{"compound": "rubidium niobium telluride Rb₃NbTe₄", "space_group": "Pnma, no. 62", "method": "HSE", "computed energy band gap [eV]": 1.89}
{"compound": "cesium rubidium palladium carbide CsRbPdC₂", "space_group": "Pmn2₁, no. 31", "method": "HSE", "computed energy band gap [eV]": 2.49}
{"compound": "sodium protactinium oxide NaPa₃O₈", "space_group": "I4/mmm, no. 139", "method": "HSE", "computed energy band gap [eV]": 4.23}
{"compound": "barium bismuth nitride Ba₂BiN", "space_group": "Cmcm, no. 63", "method": "r2SCAN+rVV10", "computed energy band gap [eV]": 0.00}